[HSE06-D3(BJ)//r2SCAN+rVV10] hydroxylated α-cristobalite SiO₂(101) (single silanols, 4.9 OH/nm²), reaction B-O-H* + SiH3(NiPr2) → B-O-SiH3* + HNiPr2 (next cycle's ligand exchange; following O-H* + BCl3 → O-BCl2* + HCl and then O-BCl2* + H2O → O-BCl(OH)* + HCl and then O-BCl(OH)* + H2O → O-B(OH)2* + HCl; the grafted B is bonded to one O of the surface), simulation cell of area 1.63 nm² (remark: r2SCAN+rVV10 missed its lab check on barriers): activation barrier (from the adsorbed state) = 0.33 eV, transition-state energy (relative to the separated reactants) = -0.46 eV, reverse barrier (from the adsorbed products) = 0.46 eV, overall barrier (largest rise from any state to a later one, desorption included) = 0.39 eV